We ran r2SCAN with HSE06 band edges on yttrium at the aluminum position in ordered In0.25Al0.75As (#215) (alloy with ordered site occupancies, growth conditions best suited to forming the defect, μ_Y − μ_Y(elemental) = -2.86 eV, μ_Al − μ_Al(elemental) = -0.47 eV) (remark: the defect may not keep this charge in a larger cell; not checked against measurements) and found that its formation energy with Fermi level at valence band top (charge +1) is 2.33 eV, its formation energy with Fermi level at valence band top (charge -1) is 4.38 eV and its formation energy with Fermi level at valence band top (charge -2) is 7.11 eV.
We ran ωB97M-V/C-PCM//B3LYP-D4 on the In(OH)2(H2O)-AsH2 + H2O2 reaction in water (In–As bond oxidation, cluster model of InAs) (with 4 extra water molecules treated explicitly, 1 mol L⁻¹ etchant, oxidation via a multistep mechanism) (remark: this method missed its lab check; the change with temperature is unreliable; B3LYP-D4 and ωB97M-V disagree, so the saddle may be misplaced; probably too high, as this functional overestimates saddles with a long O-O bond; the metal has fewer neighbors than in many solids, so may react far more easily than its film; the metal may hold too few waters; ωB97M-V's barriers on metals are below measured ones) and found that its log10 of the Eyring rate per bond in s⁻¹ (80 °C, 1 mol/L of etchant) is -6.6.
When Zr at the coincidence interface of Ru(0001) with N-terminated TiN(111) (one solute atom per 1.01 nm², matched at 16:13 surface cells, rotated by 13.9°, TiN strained by 0.3% and 0.3%) is calculated with r2SCAN meta-GGA (remark: this method missed its lab check; an idealized interface, with no sites tried inside the TiN), the Rice-Wang change in the work of separation per solute atom (negative if embrittling) (solute on the TiN fracture surface) is -0.92 eV and the change in the work of separation per area (solute on the TiN fracture surface) is -0.15 J/m².
We ran r2SCAN+rVV10 on a ferroelectric Pca2_1 Hf0.5Zr0.5O2(001) film sandwiched between Ta-terminated TaN(111) electrodes under short-circuit conditions (8 cation planes thick, ordered alloy, rock-salt TaN strained to fit the film, abrupt single-domain model, polarization counted from cubic fluorite, with 1/2 N added for each outermost cation at its top interface) (remark: not checked against measurements; an electrode reconstructed; such voltages were far off in lab checks, mostly with the wrong sign) and found that its built-in voltage (top electron barrier minus bottom, at zero displacement field) is -0.42 V.
We ran PBEsol (partly with r2SCAN force constants) + T-matrix on interstitial N in alpha-Al2O3 (R-3c) (charge -3) (remark: not checked against measurements; the defect's scattering is probably a little low; a charged defect's resonance can depend on the cell's size) and found that its lowest resonant phonon-scattering frequency (sharp or broad, from the scattering phase shifts) is 5.3 THz.
We ran r2SCAN meta-GGA on the 12 O atoms (those within 4 Å of the defect) at an O vacancy holding one H (charge +1; as H on metal; the missing O was bonded to 2 In and 1 Ga; nearest metals In at 1.9 Å, In at 2.1 Å, Ga at 2.8 Å, Zn at 3.3 Å and Ga at 3.4 Å) in a-InGaZnO (In:Ga:Zn = 1:3:2) (remark: not checked against measurements; a learned potential made the glass; without the cell's charged background, about 0.2 eV higher per unit of positive charge) and found that its mean initial-state O 1s binding-energy shift (relative to the same atoms without the defect) is 0.13 eV.
When the Mo primary knock-on atom (PKA) in molybdenum(IV) sulfide (MoS2) (2H polytype (6 S neighbours), 150-atom box at 0 K on the r2SCAN+rVV10 lattice, knock-on velocity parallel to [0.69 0.31 -1 -0.51], 31° from head-on at a bonded neighbour, clearing the S atom 2.1 Å ahead by 1.2 Å, single 22.6 eV knock-on run) is calculated with r2SCAN molecular dynamics, the potential energy over the perfect crystal's (at 6.38 fs) is 2.36 eV, the potential energy over the perfect crystal's (at 9.98 fs) is 5.15 eV, the potential energy over the perfect crystal's (at 13.95 fs) is 7.62 eV, the potential energy over the perfect crystal's (at 20.81 fs) is 7.75 eV, the potential energy over the perfect crystal's (at 30.35 fs) is 8.50 eV and the potential energy over the perfect crystal's (at 46.3 fs) is 13.02 eV.
When the reaction AsH3(g) → AsH2* + H* (dissociative adsorption; AsH2 goes to the Al rest atom and H to the Al adatom) at an adatom and the nearest rest atom (bare Al and bare Al) on clean (0001) face of AlN in the (2×2) aluminum-adatom phase (in-plane supercell area of 1.00 nm²) is calculated with transition-state theory on HSE06-D3(BJ)//r2SCAN+rVV10 (remark: r2SCAN+rVV10 missed its lab check on barriers; one fragment hasn't reached its own site), the log10 of the rate constant of crossing the barrier in s⁻¹ (from the adsorbed state, 1100 °C) is 11.3, the log10 of the rate constant of crossing the barrier in s⁻¹ (from the adsorbed state, 1350 °C) is 11.6 and the log10 of the rate constant of crossing the barrier in s⁻¹ (from the adsorbed state, 1600 °C) is 11.8.
When a Zn atom (bonded to 4 O; 2.73 Å from the defect) at an O vacancy holding one H (charge -1; as H on metal; the missing O was bonded to 3 In and 1 Zn; nearest metals In at 1.7 Å, Zn at 1.7 Å, In at 2.1 Å, In at 2.5 Å and Ga at 3.6 Å) in amorphous InGaZnO4 (a-InGaZnO4) is calculated with LAK on r2SCAN geometries (remark: such values missed their lab check; a learned potential made the glass; it may ionize in a larger cell; metals trap two of the electrons, and in HSE06 such forms are almost never as stable as charge +1), the quadrupole coupling C_Q of ⁶⁷Zn is 18.6 MHz.
When a nitrogen-on-boron antisite defect in zinc-blende boron nitride (charge -1, spin 1/2, about Cs symmetry, nucleus: B with 4 N at 1.55 to 1.61 Å, 3.11 Å from the atom with the most spin, mean of 2 alike) is calculated with HSE06 hybrid DFT (remark: in a test radical the isotropic part was over 25% off the all-electron value), the isotropic ¹¹B hyperfine coupling a is 4.02 MHz and the axial ¹¹B hyperfine coupling b (A∥ = a + 2b) is 1.35 MHz.
We ran GGA-PBEsol on the band of the Si-O stretch of OH bonded to Si (the higher in wavenumber of 2 such; one mode per cell) at the reacting site before the step O-H* + MoO2Cl2 → O-MoO2Cl* + HCl on 4H-SiC(0001), with one OH on each top Si atom (1.0 nm² cell) (remark: not checked against measurements; an idealized termination) and found that its infrared intensity (per cell, field normal to the surface) is 240 km/mol.
When titanium at the hafnium position next to scandium at the hafnium position in monoclinic hafnium dioxide (#14) (charge -1, atom: Ti with 7 O at 1.83 to 2.34 Å, part of the defect) is calculated with r2SCAN ΔSCF (remark: such values missed their lab check, which had only other elements), the core-level Ti 2p binding-energy shift (relative to Ti on Hf's site at charge 0) is -0.30 eV, the initial-state part of the Ti 2p shift (relative to Ti on Hf's site at charge 0) is -0.36 eV and the final-state (screening) part of the Ti 2p shift (relative to Ti on Hf's site at charge 0) is 0.06 eV.
We ran rev-vdW-DF2//r2SCAN+rVV10 on the removal of one surface atom as Co(g) on bare Co(0001) (0.63 nm² cell) (remark: not checked against measurements; an upper bound) and found that its removal energy (at the easiest site found, with any ligands taken from the surface) is 6.49 eV.
We ran harmonic transition-state theory on rev-vdW-DF2 on SiCl2* → SiCl* + Cl* on Ni/Si-terminated NiSi(111) with 3.5 Cl per nm² already adsorbed (in-plane cell area 1.16 nm²) (remark: this method missed its lab check on clean surfaces' barriers; the saddle has no imaginary mode on a rigid slab; the surface itself rearranges) and found that its log10 of the forward rate constant in s⁻¹ (200 °C) is 9.6, its log10 of the forward rate constant in s⁻¹ (300 °C) is 10.1, its log10 of the forward rate constant in s⁻¹ (400 °C) is 10.4 and its log10 of the backward rate constant in s⁻¹ (300 °C, per site at unit coverages) is 5.0.
When an O atom (bonded to 2 In, 1 Ga and 1 Zn; 2.90 Å from the defect) at an O vacancy (charge 0; the missing O was bonded to 2 In and 2 Zn; nearest metals In at 1.6 Å, Zn at 1.8 Å, In at 2.3 Å, Zn at 2.5 Å and Zn at 3.4 Å) in a-InGaZnO (In:Ga:Zn = 2:1:3) is calculated with r2SCAN meta-GGA (remark: such values missed their lab check; a learned potential made the glass), the quadrupole coupling C_Q of ¹⁷O is 1.73 MHz and the field-gradient asymmetry η is 0.28.
We ran HSE06 (relaxed in HSE06) on the Cl_O defect in a-In-Ga-O (In/Ga = 1/5) (at the oxygen site whose three bonds to gallium measured 1.83, 1.95 and 1.95 Å before defect formation) (remark: a learned potential made the glass; not checked against measurements; one site in one model; one of its charges may have a lower form; includes a lasting rearrangement of the glass) and found that its transition level below conduction band (+1/-1) is -0.53 eV.